barium strontium titanium oxide BaSrTi2O6 (R3m) by r²SCAN, of the electrons alone → refractive index 2.319, birefringence 0.071; vs experiment: Ba0.5Sr0.5TiO3 (alloy, Pm-3m): refractive index = 2.45 (film, at 470 nm, 298 K)
sodium barium osmium hydride NaBaOsH7 (C2221) by r²SCAN, of the electrons alone, at long wavelengths → refractive index 1.832, birefringence 0.020
InVO4 (I41/a) by r²SCAN, of the electrons alone, at long wavelengths → refractive index 2.306, birefringence 0.144
GaSiO2(PO4) (P1) by r²SCAN, of the electrons alone, at long wavelengths → refractive index 1.592, birefringence 0.018
strontium gallium aluminum oxide Sr4Ga3Al3O13 (P-43n) by r²SCAN, of the electrons alone, at long wavelengths → refractive index 1.644, birefringence 0.000
SrGeF (R-3m) by r²SCAN, of the electrons alone, at long wavelengths → refractive index 2.903, birefringence 1.026
NaHgSe (C2/m) by r²SCAN, of the electrons alone → refractive index 2.405, birefringence 0.740
indium fluoride InF3 (Imma) by r²SCAN, of the electrons alone, at long wavelengths → refractive index 1.457, birefringence 0.007; vs experiment: InF3 (R-3c): refractive index = 1.453 (at 589 nm)
CsTa(BO3)2 (R-3m) by r²SCAN, of the electrons alone, at long wavelengths → refractive index 1.782, birefringence 0.221
NaAlO2 (I-42d) by r²SCAN, of the electrons alone, at long wavelengths → refractive index 1.587, birefringence 0.026; vs experiment: NaAlO2 (Pna21): refractive index = 1.566 (at 589 nm)
NiAsP (Cc) by r²SCAN, of the electrons alone, at long wavelengths → refractive index 4.680, birefringence 0.486
Cs2SrGeO4 (Pmn21) by r²SCAN, of the electrons alone, at long wavelengths → refractive index 1.703, birefringence 0.012
cesium hafnium fluoride Cs2HfF6 (P-3m1) by r²SCAN, of the electrons alone, at long wavelengths → refractive index 1.495, birefringence 0.023
praseodymium scandium rhodium oxide Pr4Sc3Rh5O18 (P21) by r²SCAN, of the electrons alone, at long wavelengths → refractive index 2.813, birefringence 0.281
Ba2TaSbO6 (R3) by r²SCAN, of the electrons alone, at long wavelengths → refractive index 2.155, birefringence 0.110
Cs2NaAlP2 (Ibam) by r²SCAN, of the electrons alone → refractive index 2.377